Calculated properties

* Mg2SeTe [I-42d], pressure: 4.5 GPa: HSE06 calculated bandgap 3.59 eV
* Al3In2As5 [I-4m2]: PBEsol min. optical phonon freq. at Γ (imag. as negative) 46.70 cm-1, directionally averaged lattice thermal conductivity κ_L at 300 K 16.57 W m-1 K-1, lattice thermal conductivity κ_⊥ (normal to c) at 300 K 19.45 W m-1 K-1, isotopically pure lattice thermal conductivity κ_pure at 300 K, averaged over x, y and z 16.59 W m-1 K-1